First-principles data

formula & space group & method & remark & mixing enthalpy with respect to P4/mmm Cu$_2$RhAl$_3$ and P4/mmm Cu$_2$RhTi$_3$ [meV per atom] \\
\hline
Cu$_4$Rh$_2$TiAl$_5$ & No. 139 & MACE-MPA-0 (machine-learned potential) & doubtful: the cell and its end members may not have kept one structure & -54.40 \\
Cu2RhTi2Al & I4/mmm & r2SCAN meta-GGA & doubtful: the cell and its end members may not have kept one structure & -72.56 \\